When AgI2 (C2/m) is calculated with r2SCAN+rVV10, the mass per unit volume is 5.52 g/cm^3 and the E$_{coh}$ per atom is 2.17 eV/atom.
We ran r2SCAN meta-GGA on Ba3Hf2O7 (I4/mmm) and found that its mass per unit volume is 7.70 g/cm^3, its energy relative to competing phases is -1 meV atom⁻¹ and its E$_{coh}$ per atom is 6.75 eV/atom.